Task: estimate the at 0 K, r²SCAN result for Ag1 La1 P4 S12 Sn2 (space group P1, triclinic).
Answer: max. clamped EO coefficient rij 18.20 pm/V, constant-strain EO figure of merit n³r in the most favorable direction 316.5 pm/V and maximum clamped n³r/ε (ε along the applied field) 12.35 pm/V

Task: estimate the HSE06 result for VOF (vanadium(III) oxyfluoride) (space group I4/m, tetragonal) (temperature: 300) (remark: without scattering by spins, k-mesh untested).
Answer: lattice thermal conductivity along the most conductive direction at room temperature from the Boltzmann transport equation with HSE06 25.05 W/mK, average lattice thermal conductivity without isotope scattering at room temperature from the Boltzmann transport equation using HSE06 13.19 W/mK, lattice thermal conductivity along the a axis at room temperature from the Boltzmann transport equation with HSE06 7.25 W/mK, lattice thermal conductivity along the b axis at room temperature from the Boltzmann transport equation with HSE06 7.25 W/mK and lattice thermal cond. κ_latt ∥ c (T = 300 K, HSE06, Boltzmann eq.) 25.05 W/mK

Task: estimate the r²SCAN result for Hf1 O6 Ra2 Ti1(210) surface (space group Fm-3m, cubic).
Answer: VBM depth below vacuum 5.22 eV

Task: estimate the r²SCAN+rVV10 result for Cu6 K1 Na1 S4 (space group R-3m, rhombohedral).
Answer: B0 25 GPa

Q: What does Boltzmann equation in r²SCAN+U, with Ba's mass set to 40 give for Ba1 Cu2 O4 (space group Fmmm, orthorhombic) (temperature: 300, mass of: Ba, mass: 40.0)?
A: The Tr(κph)/3 at room temperature from the phonon Boltzmann equation at the r2SCAN+U level, with one atomic species assigned a different mass is 13.72 W/mK, the lattice thermal conductivity along the most conductive direction at room temperature from the Boltzmann transport equation (r2SCAN+U, atomic mass of one element changed) is 30.76 W/mK, the lowest directional κL at room temperature (r2SCAN+U, phonon BTE, one element's mass altered) is 4.15 W/mK, the r²SCAN+U Boltzmann-transport phonon thermal conductivity anisotropy factor (maximum/minimum) at room temperature with one element's atomic mass altered is 7.41, the r2SCAN+U BTE mean phonon thermal conductivity κph at room temperature with no isotope disorder and the mass of one element substituted is 13.88 W/mK and the mean fractional linewidth ⟨Γ/ω⟩ at room temperature from the phonon BTE (r2SCAN+U, one element assigned a different mass) is 1.41 %.

Q: What does r²SCAN give for Mg6 N1 Sc2 (space group P-31m, trigonal)?
A: The volumetric mass density is 2.25 g/cm^3, the energy relative to competing phases is 20 meV/atom, the cohesive energy of the solid is 3.05 eV atom⁻¹ and the DOS at EF is 0.52 per eV per atom.

Task: estimate the r²SCAN+rVV10 result for S1 Te2 Th1(010) surface (space group Cmcm, orthorhombic).
Answer: work function Φ 4.20 eV

Q: What does r²SCAN, of the electrons alone, at long wavelengths give for O12 Si5 Ti1 (space group C2, monoclinic)?
A: The optical birefringence is 0.045 and the optical index n is 1.607.

Q: What does r²SCAN, with HSE06's ε∞ give for Gd2Si2O7 (gadolinium disilicate) (space group C2/m, monoclinic)?
A: The static dielectric constant is 9.1.

Task: estimate the r²SCAN result for Hg1 Sn4 (space group P6/mmm, hexagonal).
Answer: B0 49 GPa

Q: What does r²SCAN give for Li7 Mg1 Na4 Sn4 (space group P-43m, cubic)?
A: The cell volume per atom is 20.7 Å³/atom.

Q: What does r²SCAN+rVV10 give for As1 Se1 Y2 (space group P4/mmm, tetragonal)?
A: The formation enthalpy is -2.00 eV atom⁻¹.

Task: estimate the r²SCAN result for Al7 Hf3 Si2(116) surface (space group I-4m2, tetragonal).
Answer: work function Φ 4.16 eV

Q: What does r²SCAN give for Ga5 Mg1 O8 (space group P4332, cubic)?
A: The cell volume per atom is 10.5 Å³/atom.

Q: What does r²SCAN give for Ba3 Ga1 N3 (space group P63/m, hexagonal)?
A: The volumetric mass density is 5.43 g/cm^3, the energy relative to competing phases is -11 meV/atom and the cohesive energy of the solid is 4.02 eV atom⁻¹.

Q: What does r²SCAN give for Mg2SnO4 (magnesium orthostannate) (space group P4122, tetragonal)?
A: The cell volume per atom is 11.5 Å³/atom.

Q: What does HSE06+D3 give for Ge1 S1 Sb1 (space group Pnna, orthorhombic)?
A: The formation enthalpy is -0.16 eV atom⁻¹.

Task: estimate the r²SCAN's bands fitted to HSE06's (with spin-orbit coupling) result for Os1 Te4 W2 (space group P-1, triclinic) (temperature: 600, bands: hse06, carriers: electrons, doping: 19).
Answer: electronic band gap used (HSE06 hybrid functional, spin-orbit effects included) 0.40 eV

Task: estimate the r²SCAN result for herzenbergite (stannous sulfide).
Answer: formation enthalpy -0.48 eV atom⁻¹
Measurements on it find a formation enthalpy of -100 kJ/mol (298 K).

Task: estimate the r²SCAN result for the (001) surface of Y5ZnSb4 (space group I4/m).
Answer: work function Φ 3.88 eV

Task: estimate the r²SCAN result for Ca3 In1 Rh5(10-10) surface (space group P-3m1, trigonal).
Answer: work function Φ 3.52 eV

Q: What does r²SCAN with the gap of HSE06, with independent particles give for Rh4 Sb1 Sc3 Te3 Ti1 (space group P-43m, cubic) (gap: HSE06, wavelength: 365, period: 100, width: 30, height: 150)?
A: The thin-film refractive index (n) at λ = 365 nm is 3.36 and the optical constant k of the film at 365 nm is 2.50.

Q: What does r²SCAN give for Ga3 La1 O7 Sr1 (space group Cmm2, orthorhombic)?
A: The total magnetic moment per atom is 0.00 μB per atom.

Q: What does HSE06 give for Cs2 Hf3 O8 (space group C2/m, monoclinic)?
A: The calculated energy band gap is 3.09 eV.